When an In atom (neighbours O at 2.07, 2.10, 2.14 and 2.14 Å; nearest metal In at 3.15 Å; 4.55 Å from the defect) at an O vacancy (charge +1; the missing O was bonded to 2 Ga and 1 Zn; nearest metals Zn at 1.8 Å, Ga at 1.8 Å, Ga at 2.8 Å, Ga at 3.7 Å and In at 3.9 Å) in low-density non-crystalline InGaZnO4 (mass density 5.24 g/cm³) is calculated with LAK on r²SCAN geometries (remark: not checked against measurements; a learned potential made the glass; the isotropic part lacks core polarization; this form is never the stable one in HSE06), the A_iso(¹¹⁵In) is 124 MHz, the ¹¹⁵In hyperfine coupling tensor principal component (smallest in magnitude) is 122 MHz, the intermediate-magnitude principal value of the ¹¹⁵In hyperfine tensor is 122 MHz and the ¹¹⁵In hyperfine coupling tensor principal component (largest in magnitude) is 129 MHz.